bare CoSi2(111), ending in a Si-Co-Si trilayer, ordered monolayer of the thiol C4H10S (R-SH → RS* + ½ H2, R = butyl), 4.1 molecules per nm², 2 per cell / optB88-vdW on rev-vdW-DF2 geometries (remark: not checked against measurements; noisy by about 0.05 eV) / work function of the uncoated surface 5.32 eV